First-principles data

Ta6MoW3 (Amm2); hybrid DFT (HSE06); bulk modulus B: 240 GPa